Task: estimate the DD-RSH-CAM result for MgCdSSe (R3m) (-0.75% equibiaxial strain in (0001)).
Answer: computed energy band gap 2.8 eV

Q: What does PBEsol give for Zn2GaAl3O8 (R-3m)?
A: The elastic tensor component C$_{33}$ is 386.1 GPa, the elastic tensor component C$_{44}$ is 83.77 GPa, the Poisson's ratio (Hill) is 0.288, the polycrystalline longitudinal sound velocity is 8.087 km/s, the transverse sound velocity v$_{t}$ of the polycrystalline aggregate is 4.414 km/s and the Debye temperature derived from elastic moduli is 687.6 K.

Q: What does r2SCAN+D3(BJ) give for HfTiSe2Te2 (P-3m1) (+1.5% uniaxial strain along [11-20], other dimensions held)?
A: The lowest Γ-point phonon frequency excluding acoustic modes (imaginary reported as negative) is 25.07 cm⁻¹.

Q: What does HSE06 give for niobium diphosphide (P6/mmm)?
A: The cell volume per atom is 14 Å³/atom.